Calculated properties

According to r²SCANh, monoclinic Zn2Si2PSb2As (space group C2) (biaxially strained by +4.5% in the (001) plane, cell otherwise fixed) has a theoretical smallest direct gap of 0.816 eV.
According to r²SCAN+D4, triclinic C6H6In2Br2Se4 (space group P-1) (P = 1 GPa) has a theoretical smallest direct gap of 3.141 eV.
At the DD-r²SCANH level, triclinic C4H6N4O3S2 (space group P-1) (ε_biax = -1% in the (100) plane) shows a theoretical smallest direct gap of 6.216 eV.
According to HSE06, orthorhombic PbCu3InS4 (space group Ama2) has a theoretical smallest direct gap of 1.877 eV and a median optical transition energy E_med of 5.213 eV.